Q: What does MACE-MPA-0 (machine-learned potential) give for Al6 Gd1 Y2 Zn6 (space group Fmmm)?
A: The formation enthalpy is -0.41 eV atom⁻¹.

Q: What does HSE06 give for the Ag2 Hg1 I2 S1 (1 0 0) surface (space group Cmc21) (6.8 Å thick layer)?
A: The electron affinity is 3.94 eV.

Task: estimate the r2SCAN result for the (100) surface of AgIn4 (space group I4/m) (10.3 Å film).
Answer: work function 4.15 eV

Task: estimate the PBEsol result for the In2 S2 Se1 (0 0 1) surface (space group C2/c) (6.0 Å thick layer).
Answer: calculated minimum vertical band gap 1.068 eV